According to r2SCAN, YNb₄S₈ (P6₃/mmc) (remark: the magnetic order is undecided) has a net magnetization of 0.04 Bohr magnetons per atom.

At the r2SCAN level, Ta₃GaSi (Pmc2₁) shows a net magnetization of 0.00 Bohr magnetons per atom.